Computed values

GaIn2O6Sc (P-6m2, hexagonal); DFT (PBE); C33: 243.3 GPa; C44: 72.50 GPa; Poisson's ratio (Voigt–Reuss–Hill average): 0.322; longitudinal sound velocity v_l (polycrystalline): 6.488 km/s; transverse wave speed c_T in a polycrystalline solid: 3.327 km/s; Debye temperature from elastic constants: 477.0 K
ordered In0.5Sc0.5N (P4/mmm, tetragonal); DFT (PBE); C33: 273.9 GPa; C44: 125.3 GPa
BaCd2Sb2 (P-3m1, trigonal), on the lattice of BaCd2As2; DFT (PBE); C33: 93.55 GPa; C44: 5.27 GPa; Poisson's ratio (Voigt–Reuss–Hill average): 0.413
Mg2HfSiO6 (R3); DFT (PBE); C33: 225.0 GPa; C44: 74.67 GPa; Poisson's ratio (Voigt–Reuss–Hill average): 0.257; longitudinal sound velocity v_l (polycrystalline): 6.896 km/s; transverse wave speed c_T in a polycrystalline solid: 3.944 km/s; Debye temperature from elastic constants: 600.1 K
alpha-lithium metaaluminate; DFT (PBEsol); C33: 246.3 GPa; C44: 69.37 GPa; Poisson's ratio (Voigt–Reuss–Hill average): 0.192; longitudinal sound velocity v_l (polycrystalline): 9.277 km/s; transverse wave speed c_T in a polycrystalline solid: 5.731 km/s; Debye temperature from elastic constants: 934.6 K [measured: LiAlO2 (phase not stated): Debye temperature 676 K (calorimetric, low-temperature heat capacity)]
hexagonal lithium phosphide (P6_3/mmc, hexagonal); DFT (PBE); C33: 104.8 GPa; C44: 25.08 GPa
Ba2AlNbO6 (barium aluminum niobate) (P4/mmm, tetragonal); DFT (PBE); C33: 204.0 GPa; C44: 117.4 GPa; Poisson's ratio (Voigt–Reuss–Hill average): 0.228; longitudinal sound velocity v_l (polycrystalline): 6.801 km/s; transverse wave speed c_T in a polycrystalline solid: 4.035 km/s; Debye temperature from elastic constants: 562.3 K
ordered ZnS0.5Se0.5 (P4/mmm, tetragonal); PW91; C33: 139.7 GPa; C44: 42.82 GPa
ordered CdI1.5Cl0.5 (R-3m, rhombohedral); PBE+D3(BJ); C33: 20.13 GPa; C44: 4.70 GPa; Poisson's ratio (Voigt–Reuss–Hill average): 0.291
Br6PbTi (P312, trigonal); rev-vdW-DF2; C33: 21.22 GPa; C44: 3.14 GPa; Poisson's ratio (Voigt–Reuss–Hill average): 0.328
SrPbSn2O6 (P4/mmm); DFT (PBEsol); C33: 299.9 GPa; C44: 81.15 GPa; Poisson's ratio (Voigt–Reuss–Hill average): 0.263; longitudinal sound velocity v_l (polycrystalline): 6.011 km/s; transverse wave speed c_T in a polycrystalline solid: 3.409 km/s; Debye temperature from elastic constants: 474.1 K
CaHfO2S (P4/mmm, tetragonal), at 3 GPa; DFT-LDA; C33: 259.5 GPa; C44: 37.24 GPa